Relaxed structures from a DFT study of these cases:
- an O vacancy near the interface of amorphous HfO2 on amorphous InGaZn4O7
- an O vacancy with added N near the interface of amorphous HfO2 on amorphous InGaZn4O7

They can include metastable forms and reference structures, such as a clean host or a free molecule. Learned potentials proposed many of the starting structures, and made any amorphous part.

A periodic cell (Ga11Hf40In11NO156Zn44, charge +3, net moment 2 μB), relaxed in r2SCAN:
263
Lattice="11 0 0 0 11 0 0 0 26.5684" pbc="T T T"
O 4.425 8.681 0.137
O 3.015 6.54 0.606
O 0.06 7.221 0.616
In 1.463 2.622 0.855
O 6.852 8.939 0.855
O 9.766 9.546 0.859
Zn 7.41 7.07 1.098
O 1.953 10.07 1.083
Zn 0.102 10.899 1.105
Zn 5.962 1.837 1.347
O 6.224 5.53 1.265
Zn 2.917 8.405 1.416
O 1.355 4.571 1.487
O 5.285 10.998 1.519
In 8.002 10.519 1.566
Zn 4.442 5.949 1.893
O 10.858 1.63 2.047
Zn 3.413 0.131 2.06
O 7.805 1.459 2.249
Zn 10.183 7.908 2.218
O 5.294 3.277 2.421
Zn 5.619 9.116 2.435
O 2.609 1.853 2.455
O 8.853 4.121 2.698
Zn 6.868 4.339 2.695
Ga 9.277 2.368 2.805
O 8.433 7.253 2.799
O 4.297 7.803 2.784
Zn 1.479 5.179 3.276
O 3.474 5.436 3.603
O 7.073 9.94 3.561
Zn 0.988 1.837 3.727
In 3.734 3.205 3.725
O 0.079 6.441 3.711
O 10.306 9.131 3.915
O 3.95 10.541 3.919
In 8.996 5.681 4.149
Zn 5.755 0.184 4.342
O 9.927 1.838 4.525
O 1.723 3.508 4.463
Ga 3.73 7.106 4.462
O 2.208 8.286 4.52
Zn 8.2 8.652 4.465
O 7.011 4.857 4.621
Zn 10.136 10.901 4.698
Ga 0.42 7.885 4.8
O 5.034 2.034 4.989
O 1.26 0.266 5.058
Ga 2.724 9.993 5.114
Zn 6.353 3.335 5.523
O 8.229 7.155 5.7
O 5.031 7.356 5.714
O 9.965 4.886 5.9
Zn 0.957 4.597 5.962
Zn 9.506 2.994 6.125
Zn 6.486 6.098 6.138
O 8.874 10.357 6.075
O 5.97 10.8 6.358
O 2.223 5.944 6.472
Ga 1.174 1.29 6.628
O 0.057 7.873 6.591
Zn 4.664 1.287 6.745
O 7.719 2.37 6.756
Zn 5.33 8.947 6.772
O 3.272 9.469 6.826
Ga 7.652 0.452 6.906
O 5.331 4.444 6.944
O 0.39 2.892 6.968
Zn 10.135 9.489 7.317
O 2.849 1.102 7.376
In 9.414 6.489 7.352
Zn 3.67 5.207 7.494
O 0.2 0.126 7.705
Zn 1.875 7.479 7.654
O 7.576 5.487 8.077
O 6.308 8.259 8.396
Ga 2.604 10.371 8.371
O 5.205 1.955 8.535
In 6.57 3.594 8.493
O 7.704 0.195 8.713
O 9.39 8.312 8.727
Zn 0.6 3.789 8.759
O 10.643 5.485 8.777
O 3.511 6.771 8.913
O 1.521 8.935 8.933
O 2.56 4.017 9.025
Zn 3.322 2.248 9.215
Ga 0.182 0.824 9.422
Zn 4.582 8.283 9.457
O 4.169 10.185 9.52
Zn 5.774 0.445 9.579
In 6.669 6.396 9.738
O 2.002 0.706 9.769
O 10.588 2.479 9.835
In 7.708 9.27 9.753
O 5.349 4.764 10.172
In 10.896 8.806 10.294
Zn 8.343 1.255 10.434
O 10.073 10.779 10.402
O 7.375 2.978 10.476
In 3.3 5.401 10.497
Ga 10.188 5.778 10.501
O 5.955 8.017 10.946
O 8.366 6 10.983
O 6.938 10.888 11.052
O 4.096 1.858 11.164
O 0.461 6.968 11.179
In 3.199 10.866 11.338
O 8.938 8.724 11.441
Zn 5.626 3.176 11.485
Zn 10.781 2.494 11.801
Zn 8.384 4.148 11.752
O 10.401 4.423 11.789
O 1.54 9.695 11.923
O 3.719 6.841 12.137
O 2.291 4.549 12.231
Zn 2.058 7.871 12.177
Zn 2.833 2.704 12.34
Zn 9.304 10.443 12.286
O 9.155 1.427 12.44
Zn 8.277 7.38 12.639
Ga 5.116 7.994 12.66
O 4.539 9.948 12.703
O 1.175 1.645 12.832
Zn 6.406 10.681 12.876
Zn 0.419 5.646 12.993
O 5.055 3.918 13.245
O 6.513 6.955 13.476
O 6.495 1.498 13.642
O 8.034 3.907 13.637
Zn 3.567 5.282 13.565
Zn 0.938 10.57 13.644
O 9.613 6.518 13.845
O 1.446 7.152 13.839
Ga 8.255 2.087 13.934
Zn 6.454 5.04 13.928
O 10.138 9.771 13.917
O 7.357 9.391 13.987
O 3.315 2.071 14.245
O 10.588 3.268 14.519
Zn 10.758 7.998 14.474
O 4.51 8.191 14.591
Zn 3.992 10.137 14.662
N 10.825 4.469 14.815
Hf 1.461 2.284 14.874
Hf 5.188 2.257 14.958
O 2.114 9.636 15
O 3.028 5.672 15.379
O 0.735 0.68 15.469
O 8.761 1.068 15.451
Hf 6.418 7.854 15.53
Hf 8.694 9.976 15.467
Hf 2.546 7.631 15.614
Hf 9.012 5.739 15.706
O 6.951 5.778 15.739
O 4.723 0.454 15.841
O 8.558 7.796 15.931
O 4.902 3.995 15.96
O 0.626 7.468 16.245
O 8.466 3.869 16.386
O 6.849 9.739 16.499
O 6.529 2.126 16.649
O 1.776 3.281 16.603
O 10.292 9.631 16.61
O 5.108 7.331 16.958
Hf 1.261 10.364 16.999
Hf 3.265 4.591 17.111
Hf 6.542 4.305 17.315
O 2.705 8.864 17.342
Hf 8.809 2.071 17.363
Hf 5.958 0.274 17.497
O 9.819 5.95 17.573
Hf 10.406 7.864 17.818
O 2.166 0.857 17.87
O 10.453 0.893 18.028
O 2.861 6.244 18.177
O 10.208 3.341 18.33
O 7.847 0.51 18.444
O 4.819 4.199 18.433
Hf 0.986 2.33 18.474
O 7.363 5.7 18.533
Hf 4.136 7.958 18.512
O 4.901 9.94 18.667
O 7.67 3.165 18.756
O 8.786 8.756 18.78
O 0.37 9.548 18.789
O 2.333 3.844 19.077
O 5.29 1.552 19.219
Hf 9.008 4.814 19.227
O 0.557 7.154 19.465
Hf 9.562 10.614 19.486
O 5.704 7.579 19.846
Hf 4.204 3.24 20.111
Hf 1.85 5.675 20.065
Hf 7.704 7.9 20.261
O 2.524 10.398 20.303
O 3.024 7.611 20.408
Hf 4.479 10.954 20.388
O 0.896 1.98 20.462
Hf 7.223 2.029 20.532
Hf 1.225 8.842 20.546
O 9.149 1.355 20.587
O 10.951 4.696 20.575
O 8.986 6.461 20.609
O 5.915 3.56 21.008
O 8.53 3.867 21.096
O 3.549 4.967 21.11
O 10.951 10.443 21.073
O 6.372 0.304 21.176
O 3.526 1.595 21.232
O 8.518 9.603 21.159
Hf 10.32 2.774 21.507
Hf 4.804 7.497 21.721
Hf 1.755 0.618 21.866
O 4.73 9.542 21.868
O 10.805 7.99 22.133
Hf 10.231 5.908 22.21
O 1.421 6.061 22.188
O 6.821 8.101 22.166
O 1.791 9.523 22.539
O 5.792 5.948 22.64
O 7.39 2.267 22.681
Hf 6.898 4.245 22.741
O 10.974 1.267 22.844
Hf 6.6 10.121 22.799
Hf 9.91 9.922 22.862
O 1.915 3.298 23.035
O 10.405 3.999 23.147
Hf 3.134 4.783 23.137
O 8.4 5.748 23.196
O 3.54 7.229 23.278
O 8.335 0.002 23.497
Hf 1.481 7.759 23.502
O 4.737 3.584 23.588
O 2.364 0.827 23.865
O 8.783 8.505 23.944
O 5.732 0.482 24.15
Hf 7.194 7.139 24.141
Hf 0.656 2.456 24.475
O 5.943 8.823 24.48
O 0.011 6.754 24.604
O 0.05 9.614 24.601
Hf 7.707 1.625 24.657
Hf 4.154 1.975 24.744
O 7.452 3.845 24.772
Zn 9.365 4.186 24.915
O 2.528 5.712 24.859
O 9.573 2.126 24.957
O 2.305 8.498 25.205
O 5.68 6.182 25.259
Hf 4.001 7.233 25.413
Hf 2.007 10.486 25.432
O 2.575 2.852 25.642
Hf 9.916 8.165 25.679
O 0.154 4.07 25.758
O 3.82 0.203 25.882
O 8.318 6.941 25.906
O 0.785 0.985 26.099
O 5.571 2.539 26.087
Zn 6.098 4.459 26.134
Hf 5.634 10.196 26.051
O 7.379 0.324 26.229
Hf 1.164 5.735 26.404

A periodic cell (Ga11Hf40In11NO156Zn44, charge +1), relaxed in r2SCAN:
263
Lattice="11 0 0 0 11 0 0 0 26.5684" pbc="T T T"
O 4.427 8.656 0.138
O 3.006 6.53 0.617
O 0.051 7.197 0.608
In 1.446 2.606 0.848
O 9.761 9.527 0.849
O 6.845 8.921 0.86
Zn 7.406 7.052 1.098
O 1.949 10.055 1.079
Zn 0.098 10.88 1.102
Zn 5.955 1.816 1.349
O 6.214 5.512 1.267
Zn 2.918 8.396 1.421
O 1.349 4.557 1.487
O 5.274 10.98 1.504
In 7.999 10.499 1.569
Zn 4.442 5.955 1.907
O 10.85 1.616 2.047
Zn 3.405 0.126 2.052
O 7.808 1.446 2.242
Zn 10.176 7.898 2.215
O 5.294 3.256 2.428
Zn 5.612 9.107 2.444
O 2.6 1.85 2.453
O 8.846 4.114 2.708
Zn 6.859 4.33 2.708
Ga 9.273 2.361 2.815
O 8.428 7.249 2.791
O 4.285 7.799 2.802
Zn 1.473 5.179 3.273
O 3.471 5.434 3.607
O 7.063 9.94 3.558
Zn 0.984 1.842 3.732
In 3.729 3.203 3.729
O 0.083 6.459 3.69
O 10.308 9.148 3.898
O 3.945 10.556 3.911
In 8.982 5.696 4.155
Zn 5.748 0.188 4.351
O 9.935 1.846 4.533
O 1.719 3.517 4.461
Ga 3.711 7.096 4.498
O 2.208 8.308 4.524
Zn 8.207 8.702 4.521
O 6.999 4.863 4.624
Zn 10.152 10.908 4.725
Ga 0.418 7.901 4.787
O 5.028 2.044 4.994
O 1.258 0.278 5.071
Ga 2.732 10.012 5.125
Zn 6.354 3.341 5.546
O 8.226 7.166 5.694
O 5.044 7.367 5.71
O 9.97 4.911 5.886
Zn 0.968 4.635 5.975
Zn 9.52 3.019 6.143
O 8.854 10.326 6.053
Zn 6.485 6.1 6.164
O 5.973 10.814 6.347
O 2.256 5.992 6.432
Ga 1.158 1.325 6.641
O 0.049 7.886 6.571
O 7.732 2.376 6.739
Zn 4.665 1.299 6.756
Zn 5.333 8.954 6.792
O 3.315 9.498 6.822
Ga 7.661 0.456 6.905
O 5.312 4.446 6.944
O 0.412 2.95 6.972
Zn 10.175 9.519 7.344
O 2.838 1.107 7.356
In 9.409 6.521 7.365
Zn 3.652 5.214 7.522
O 0.058 0.258 7.674
Zn 1.866 7.508 7.659
O 7.548 5.519 8.042
O 6.296 8.286 8.416
Ga 2.637 10.403 8.377
O 5.181 1.981 8.535
In 6.547 3.626 8.521
O 7.669 0.222 8.706
O 9.375 8.344 8.703
Zn 0.596 3.808 8.807
O 10.626 5.491 8.76
O 1.434 9.043 8.81
O 3.478 6.825 8.922
O 2.576 4.056 8.995
Zn 3.31 2.282 9.255
Ga 0.149 0.863 9.431
Zn 4.587 8.31 9.509
Zn 5.745 0.488 9.606
O 4.144 10.206 9.558
O 1.986 0.739 9.742
In 6.693 6.437 9.74
In 7.721 9.321 9.755
O 10.631 2.519 9.908
O 5.356 4.807 10.143
In 10.899 8.898 10.316
O 10.012 10.819 10.375
Zn 8.348 1.268 10.498
O 7.382 3.014 10.478
In 3.302 5.44 10.506
Ga 10.258 5.83 10.515
O 8.394 6.027 10.946
O 0.547 7.045 11.005
O 5.963 8.035 10.974
O 6.896 10.922 11.049
O 4.124 1.878 11.179
O 8.952 8.723 11.414
In 3.129 10.919 11.38
Zn 5.661 3.226 11.514
O 10.437 4.456 11.74
Zn 8.441 4.182 11.753
Zn 10.777 2.471 11.929
O 1.529 9.665 11.876
Zn 2.01 7.819 12.128
O 2.331 4.555 12.181
O 3.742 6.886 12.167
O 9.091 1.395 12.436
Zn 2.877 2.719 12.408
Zn 9.091 10.392 12.416
Zn 8.287 7.361 12.592
Ga 5.12 8.063 12.701
O 4.536 10.009 12.732
O 1.306 1.519 12.799
Zn 6.341 10.907 12.896
O 5.085 4.02 13.22
Zn 0.378 5.392 13.244
O 6.545 7.072 13.537
O 8.054 4.057 13.646
Zn 3.55 5.29 13.563
Zn 0.941 10.696 13.63
O 6.545 1.682 13.695
O 9.605 6.52 13.783
O 1.41 7.122 13.792
O 7.541 9.662 13.795
O 10.221 9.81 13.93
Ga 8.429 2.231 14.011
Zn 6.463 5.122 13.953
O 10.36 2.943 14.091
O 3.225 2.452 14.358
Zn 10.716 7.999 14.382
O 4.533 8.224 14.664
Zn 3.982 10.146 14.691
N 10.876 4.196 14.792
Hf 1.249 2.547 14.881
Hf 5.151 2.354 14.963
O 2.074 9.707 14.972
O 3.035 5.711 15.389
Hf 8.713 9.988 15.434
O 8.72 1.058 15.527
Hf 2.479 7.655 15.504
O 0.747 0.861 15.622
Hf 9.199 5.499 15.572
Hf 6.482 7.788 15.614
O 4.684 0.518 15.8
O 7.096 5.764 15.763
O 4.99 4.126 15.946
O 8.608 7.853 15.895
O 0.592 7.428 16.187
O 8.447 3.761 16.35
O 6.811 9.746 16.411
O 10.315 9.661 16.615
O 6.442 2.158 16.7
O 1.87 3.267 16.724
O 5.224 7.226 17.046
Hf 1.253 10.406 16.962
Hf 3.312 4.607 17.096
Hf 6.591 4.346 17.322
O 2.71 8.819 17.271
Hf 5.934 0.288 17.444
Hf 8.829 2.03 17.393
O 9.79 5.9 17.508
Hf 10.356 7.846 17.721
O 2.186 0.785 18
O 10.456 0.869 18.099
O 2.886 6.208 18.229
O 10.23 3.32 18.342
O 4.845 4.158 18.428
O 7.819 0.489 18.452
Hf 1.028 2.309 18.462
Hf 4.116 7.931 18.475
O 7.387 5.723 18.635
O 4.889 9.928 18.628
O 7.696 3.172 18.762
O 8.75 8.715 18.763
O 0.347 9.489 18.772
O 5.289 1.532 19.226
O 2.35 3.818 19.163
Hf 9.059 4.807 19.235
O 0.54 7.097 19.428
Hf 9.549 10.564 19.471
O 5.672 7.558 19.843
Hf 4.206 3.218 20.101
Hf 1.859 5.655 20.069
Hf 7.689 7.815 20.221
O 2.522 10.34 20.319
O 3.003 7.599 20.409
Hf 4.475 10.919 20.362
O 0.895 1.957 20.479
Hf 7.219 2 20.504
Hf 1.196 8.794 20.51
O 9.134 1.307 20.595
O 10.948 4.664 20.596
O 9.01 6.432 20.646
O 5.92 3.526 21.016
O 8.531 3.833 21.105
O 3.595 4.987 21.123
O 10.939 10.403 21.058
O 6.364 0.274 21.168
O 3.525 1.556 21.223
O 8.501 9.542 21.158
Hf 10.312 2.725 21.497
Hf 4.795 7.45 21.704
Hf 1.752 0.582 21.84
O 4.734 9.499 21.852
O 10.812 7.95 22.125
Hf 10.244 5.865 22.226
O 1.431 6.027 22.202
O 6.813 8.044 22.151
O 1.767 9.502 22.552
O 7.398 2.224 22.678
Hf 6.91 4.198 22.734
O 5.796 5.907 22.659
O 10.977 1.232 22.842
Hf 9.909 9.872 22.838
Hf 6.606 10.07 22.764
O 1.951 3.288 23.052
Hf 3.171 4.771 23.137
O 10.425 3.944 23.155
O 8.412 5.691 23.221
O 3.543 7.205 23.286
Hf 1.487 7.738 23.489
O 8.338 10.95 23.492
O 4.755 3.546 23.591
O 2.355 0.809 23.856
O 8.786 8.449 23.925
O 5.739 0.444 24.142
Hf 7.184 7.096 24.126
Hf 0.667 2.434 24.455
O 5.95 8.788 24.476
Hf 7.715 1.577 24.64
O 0.017 6.722 24.599
O 0.034 9.585 24.603
Hf 4.148 1.941 24.734
O 7.446 3.794 24.782
Zn 9.362 4.141 24.91
O 2.549 5.673 24.876
O 9.578 2.087 24.954
O 2.296 8.469 25.208
O 5.672 6.149 25.265
Hf 3.998 7.209 25.417
Hf 1.991 10.461 25.41
O 2.575 2.814 25.647
Hf 9.909 8.133 25.67
O 0.156 4.04 25.764
O 3.813 0.158 25.858
O 8.306 6.92 25.905
Hf 5.635 10.169 26.037
O 0.781 0.959 26.095
O 5.539 2.512 26.098
Zn 6.086 4.425 26.133
O 7.377 0.298 26.229
Hf 1.163 5.714 26.398

A periodic cell (Ga11Hf40In11NO156Zn44, charge +5), relaxed in r2SCAN:
263
Lattice="11 0 0 0 11 0 0 0 26.5684" pbc="T T T"
O 4.409 8.67 0.154
O 3.019 6.515 0.609
O 0.065 7.222 0.605
In 1.463 2.617 0.868
O 6.829 8.953 0.896
O 9.76 9.547 0.855
Zn 7.407 7.095 1.118
O 1.948 10.052 1.105
Zn 0.101 10.891 1.129
O 6.224 5.561 1.276
Zn 5.96 1.843 1.395
O 1.335 4.562 1.498
Zn 2.918 8.385 1.455
O 5.287 0.004 1.552
In 8.005 10.521 1.593
Zn 4.448 5.959 1.922
Zn 3.407 0.129 2.072
O 10.861 1.627 2.051
Zn 10.196 7.924 2.206
O 7.811 1.466 2.267
O 5.319 3.309 2.441
O 2.622 1.863 2.455
Zn 5.61 9.115 2.498
O 8.877 4.143 2.672
Zn 6.897 4.367 2.687
Ga 9.285 2.389 2.796
O 8.45 7.277 2.797
O 4.29 7.796 2.822
Zn 1.49 5.189 3.276
O 3.477 5.432 3.608
O 7.081 9.957 3.577
Zn 0.996 1.865 3.72
In 3.746 3.216 3.723
O 0.101 6.476 3.683
O 10.312 9.168 3.896
O 3.975 10.562 3.929
In 9.037 5.701 4.125
Zn 5.777 0.225 4.331
Zn 8.227 8.671 4.442
O 9.945 1.881 4.519
O 1.743 3.516 4.476
Ga 3.694 7.085 4.513
O 2.214 8.326 4.488
O 7.059 4.895 4.604
Zn 10.155 10.944 4.661
Ga 0.434 7.924 4.769
O 1.276 0.298 5.046
O 5.067 2.055 4.974
Ga 2.729 10.019 5.099
Zn 6.38 3.37 5.476
O 8.269 7.191 5.686
O 5.038 7.37 5.731
O 10.027 4.933 5.882
Zn 1.018 4.646 5.954
Zn 9.541 3.047 6.106
Zn 6.528 6.133 6.098
O 8.91 10.417 6.06
O 2.313 6.04 6.341
O 5.994 10.829 6.364
Ga 1.207 1.345 6.599
O 0.126 7.922 6.572
Zn 4.697 1.331 6.728
O 7.744 2.429 6.724
Zn 5.357 8.982 6.731
O 3.24 9.462 6.824
Ga 7.681 0.517 6.863
O 5.372 4.47 6.906
O 0.415 2.935 6.971
Zn 10.189 9.539 7.244
In 9.462 6.527 7.313
O 2.882 1.141 7.353
Zn 3.733 5.287 7.392
Zn 2.013 7.623 7.533
O 0.308 0.129 7.701
O 7.606 5.526 8.037
Ga 2.597 10.444 8.347
In 6.615 3.624 8.447
O 6.342 8.327 8.404
O 5.219 2.016 8.512
O 7.76 0.3 8.675
O 9.436 8.363 8.661
Zn 0.579 3.857 8.754
O 10.616 5.544 8.793
O 3.626 6.841 8.809
O 2.551 4.089 8.956
O 1.626 8.958 8.977
Zn 3.334 2.33 9.16
Ga 0.192 0.883 9.394
Zn 4.608 8.382 9.439
O 4.178 10.258 9.495
Zn 5.78 0.515 9.55
In 6.645 6.452 9.64
In 7.789 9.378 9.627
O 2.008 0.797 9.767
O 10.533 2.519 9.792
O 5.372 4.814 10.161
In 10.934 8.829 10.194
Zn 8.345 1.306 10.414
O 7.364 3.014 10.448
In 3.344 5.484 10.379
O 10.121 10.783 10.352
Ga 10.112 5.899 10.492
O 8.294 6.089 10.983
O 5.994 8.031 10.992
O 6.942 10.906 10.982
O 4.107 1.908 11.131
O 0.454 7.034 11.165
In 3.199 10.923 11.3
O 8.94 8.77 11.357
Zn 5.611 3.234 11.467
Zn 10.685 2.608 11.742
Zn 8.345 4.217 11.686
O 10.369 4.543 11.756
O 3.608 6.91 12.049
O 1.535 9.835 12.02
O 2.438 4.585 12.106
Zn 2.79 2.709 12.248
Zn 9.422 10.436 12.236
Zn 1.989 7.995 12.256
O 9.178 1.378 12.41
Zn 7.791 7.683 12.363
Ga 4.993 7.999 12.6
Zn 0.805 5.587 12.701
O 4.499 9.965 12.656
O 1.075 1.957 12.849
Zn 6.389 10.636 12.777
O 5.05 3.856 13.306
O 6.406 6.858 13.445
O 8.044 3.796 13.532
Zn 3.633 5.287 13.547
O 6.481 1.401 13.619
Zn 0.88 10.457 13.757
Ga 8.223 1.994 13.883
Zn 6.534 4.938 13.947
O 1.409 7.126 13.86
O 7.269 9.301 13.905
O 10.087 9.573 13.882
O 3.296 1.802 14.175
O 0.583 4.194 14.289
O 4.427 8.172 14.47
Zn 3.902 10.138 14.576
O 10.065 5.571 14.674
Zn 10.868 7.959 14.696
Hf 1.515 2.261 14.833
Hf 5.136 2.096 14.915
N 10.675 4.558 15.079
O 2.093 9.566 15.121
O 0.656 0.656 15.358
O 8.745 0.955 15.4
O 3.082 5.634 15.378
Hf 6.265 7.793 15.427
Hf 8.661 9.854 15.416
O 8.474 7.629 15.639
O 4.742 0.306 15.834
O 6.598 5.672 15.81
Hf 2.67 7.604 15.773
O 4.711 3.689 16.056
O 8.354 3.728 16.305
O 0.728 7.319 16.346
Hf 8.607 5.734 16.366
O 10.287 9.462 16.543
O 6.841 9.579 16.463
O 6.52 1.987 16.623
O 1.686 3.279 16.602
O 4.795 7.463 16.808
Hf 1.206 10.403 17.008
Hf 3.183 4.557 17.129
Hf 8.793 1.975 17.337
Hf 6.376 4.006 17.305
Hf 5.975 0.141 17.483
O 2.599 8.88 17.507
O 2.175 0.893 17.795
O 9.932 5.939 17.848
O 10.491 0.836 17.938
Hf 10.599 7.826 17.948
O 7.514 5.562 18.165
O 2.819 6.241 18.186
O 7.884 0.38 18.349
O 10.147 3.277 18.34
Hf 0.966 2.318 18.469
O 4.788 4.296 18.488
Hf 4.096 7.962 18.577
O 4.914 9.906 18.702
O 7.625 3.075 18.771
O 8.858 8.659 18.77
O 0.373 9.584 18.828
O 2.317 3.821 19.083
O 5.296 1.548 19.21
Hf 8.999 4.697 19.329
Hf 9.574 10.568 19.504
O 0.618 7.184 19.594
O 5.753 7.543 19.819
Hf 4.205 3.23 20.14
Hf 1.848 5.64 20.114
Hf 7.734 7.936 20.31
O 2.544 10.436 20.319
O 3.063 7.596 20.441
Hf 4.496 10.971 20.403
O 0.901 1.959 20.46
O 9.153 1.33 20.553
Hf 7.228 2.022 20.615
O 10.925 4.684 20.578
Hf 1.27 8.883 20.611
O 8.887 6.394 20.655
O 5.911 3.564 21.04
O 8.548 3.786 21.119
O 3.528 4.927 21.142
O 8.582 9.603 21.124
O 10.976 10.448 21.108
O 6.393 0.278 21.19
O 3.555 1.606 21.268
Hf 10.341 2.733 21.536
Hf 4.819 7.506 21.737
Hf 1.776 0.634 21.912
O 4.718 9.552 21.881
O 1.413 6.01 22.217
O 10.819 7.976 22.152
O 6.83 8.148 22.188
Hf 10.196 5.895 22.27
O 5.826 5.976 22.611
O 1.823 9.507 22.56
O 7.361 2.258 22.723
O 10.969 1.24 22.868
Hf 6.755 4.209 22.88
Hf 9.921 9.916 22.887
Hf 6.536 10.143 22.875
O 1.896 3.228 23.005
O 10.415 3.984 23.154
Hf 3.065 4.749 23.16
O 8.382 5.678 23.285
O 3.557 7.213 23.282
Hf 1.487 7.727 23.526
O 8.317 10.978 23.498
O 4.739 3.607 23.621
O 2.373 0.804 23.901
O 8.803 8.482 23.934
O 5.706 0.494 24.197
Hf 7.198 7.148 24.155
Hf 0.638 2.445 24.51
O 5.937 8.827 24.517
O 10.983 6.734 24.587
O 0.056 9.614 24.614
Hf 7.732 1.596 24.696
Hf 4.141 1.972 24.805
O 2.49 5.728 24.849
O 7.425 3.778 24.857
Zn 9.339 4.199 24.911
O 9.585 2.108 24.967
O 5.681 6.151 25.235
O 2.303 8.479 25.217
Hf 4.003 7.217 25.431
Hf 2.006 10.466 25.469
O 2.54 2.886 25.63
Hf 9.915 8.162 25.688
O 0.125 4.071 25.762
O 3.805 0.218 25.938
O 8.3 6.974 25.923
O 0.789 0.979 26.117
Hf 5.617 10.193 26.115
O 5.495 2.555 26.159
Zn 6.082 4.455 26.201
O 7.375 0.322 26.255
Hf 1.152 5.72 26.421
